At the r²SCAN-D4//ωB97X-D3(BJ) level, the gas-phase abstraction NbH3Cp2 + Cl → NbH2Cp2 + HCl (remark: the same calculation in ωB97M-V missed its lab check on transition metals' reaction enthalpies) shows a reaction enthalpy at 298 K of -174.9 kJ/mol.

At the DD-PBE0 on HSE06 geometries level, a vanadium-for-Ge substitution in argutite (GeO₂) (charge -1, spin 1, about D2h symmetry, nucleus: O with 2 Ge at 1.84 to 1.85 Å and 1 V at 1.97 Å, 1.97 Å from the atom with the most spin, mean of 4 alike) (remark: the sign means little, as η is near 1) shows a quadrupole coupling eQVzz/h of ¹⁷O of -6.27 MHz.

At the rev-vdW-DF2 level, CH₃Cl adsorbed on the Rh(100) surface shows a zero-point energy change on adsorption of 0.02 eV, a net Bader charge on the adsorbate of 0.07 e, a work function change on adsorption (one adsorbate per 1.16 nm²) of -0.70 eV and a highest harmonic wavenumber of the adsorbate of 3079 cm-1.

According to rev-vdW-DF2, CH3 adsorbed on Al-terminated Al3Ta(110) precovered with 5.7 I per nm² (1.4 nm² cell) (remark: the layer rearranges into a higher form than its reference, and a lower one may exist) has a net Bader charge on the adsorbate of -0.68 e, a work function change on adsorption of 0.07 eV and a highest harmonic wavenumber of the adsorbate of 3017 cm-1.

According to rev-vdW-DF2//r²SCAN+rVV10, the reaction PH2C(CH3)3(g) → PH2* + C(CH3)3* (dissociative adsorption) at the two atoms of one dimer (bare Si and bare Si) on otherwise H-covered Si(001) with a (2×1) reconstruction (2.36 nm² surface cell) (remark: not checked against measurements) has an adsorption energy before reaction (negative if bound) of -1.48 eV and a reaction energy (from the separated reactants to the product) of -2.56 eV.

According to r²SCAN ΔSCF, an In atom (neighbours O at 2.02, 2.05, 2.14, 2.24 and 2.28 Å; nearest metal In at 3.13 Å) in amorphous In-Ga oxide (In:Ga = 3:1) (defect-free, quenched sample 8) (remark: not checked against measurements; a learned potential made the glass) has a core-level In 3d binding-energy shift (relative to its element's mean in the defect-free film) of 0.22 eV.

At the HSE06 on r²SCAN geometries level, a lattice B atom given an initial recoil energy in BN [F4̄3m, #216] (E_PKA = 39.1 eV, single run, coordination 4 N, 184-atom box, 0 K, recoil angle ≈3° to [111] and 3° to a PKA-to-neighbor bond vector, impact parameter b = 0.1 Å for N 1.6 Å ahead) (remark: not checked against measurements) shows an energy stored in the relaxed damage of 14.51 eV.

According to RPBE on PBEsol geometries, substitutional Sc on the Zr site at a prismatic ⟨a⟩ edge dislocation in Zr [P6₃/mmc, #194] (dislocation with 1/3⟨11-20⟩ Burgers vector on the (11̄00) slip plane, line sense along [0001], supercell length 10.2 Å per defect along the line) (remark: the same calculation in r2SCAN missed its lab check in other metals; only the best place tried, as it's hardly bound or is repelled) has a binding energy to the dislocation (positive if they attract) of 0.01 eV.

According to HSE06 on r²SCAN geometries, an interstitial Ag atom in amorphous SiOC with 9% C and no H (in charge state +1, EF = (E_VBM + E_CBM)/2, averaged over the most favourable site per cell) (remark: not checked against measurements; the glass is a bond-switching model) has a solution energy (against a free Ag atom) of -0.81 eV.

At the ωB97M-V/SMD//B3LYP-D4 level, the aqueous cleavage of the Si-O bond of Si(OH)3-OSO2OH (a cluster model of SiO2 in sulfuric acid) by H3PO4 with H3O⁺ (associative mechanism, 3 additional explicit waters, preformed etchant complex at 1 mol/L) (remark: this method missed its lab check) shows a gas-phase electronic part of the Gibbs energy barrier at 25 °C of 13.9 kJ/mol, a continuum solvation part of the Gibbs energy barrier at 25 °C of 26.0 kJ/mol, a zero-point part of the Gibbs energy barrier at 25 °C of -1.5 kJ/mol, a thermal enthalpy part of the Gibbs energy barrier at 25 °C of -2.5 kJ/mol and an entropic (-TΔS) part of the Gibbs energy barrier at 25 °C of 5.4 kJ/mol.

At the r²SCAN+rVV10 level, a ferroelectric Pca2_1 ZrO₂(001) film sandwiched between Pt(110) electrodes under short-circuit conditions (8 cation planes thick, fcc Pt strained to fit the film, abrupt single-domain model, polarization counted from cubic fluorite, polarized from bottom to top, with one O moved from the film's outermost layer into the electrode at the bottom interface, one per 80 Å², neutral cell, planes counted from the interface that the polarization points away from) (remark: not checked against measurements; the electrode is strained by up to 5.3%; an electrode reconstructed; the defect may be spread over several sites) shows a density of states at the Fermi level in cation plane 7 of 0.0028 per eV per cation and a density of states at the Fermi level in cation plane 8 of 0.033 per eV per cation.

At the harmonic transition-state theory on optB88-vdW//rev-vdW-DF2 level, the elementary step *Al(acac)Cl → *AlCl + *acac over Al/Ru-terminated RuAl(110) (acac: acetylacetonate) (remark: the same calculation in rev-vdW-DF2 missed its lab check on barriers; DFT didn't follow the whole path) shows a log10 of the forward rate constant in s⁻¹ (200 °C) of 6.2, a log10 of the forward rate constant in s⁻¹ (300 °C) of 7.6, a log10 of the forward rate constant in s⁻¹ (400 °C) of 8.6 and a log10 of the backward rate constant in s⁻¹ (300 °C, per site at unit coverages) of 12.6.